DFT-PBEsol predicts that Pb3Pt4Ti4Si (Amm2, no. 38) (remark: doubtful) has an electron effective mass of 1.17 mₑ.
DFT-PBEsol gives CuSrSbF (P4/nmm, no. 129) a lowest ω_opt(Γ) (< 0 if imaginary) of 68.49 cm⁻¹.